We ran MS-B86bl on Ti$_{2}$WCu (Fm-3m, no. 225) and found that its E$_{form}$ is 0.0 eV per atom.

When YZnSi (I41md) is calculated with SevenNet-l3i5 (machine-learned potential), the E$_{form}$ is -0.7 eV per atom.

We ran PET-OMat-S (machine-learned potential) on Ti$_{2}$MoNi (P4/mmm, no. 123) and found that its E$_{form}$ is -0.3 eV per atom.

When SrAgF$_{4}$ (I4/mcm, no. 140) is calculated with SCAN+rVV10 (remark: doubtful: it includes the strain energy of another functional's geometry), the E$_{form}$ is -2.8 eV per atom.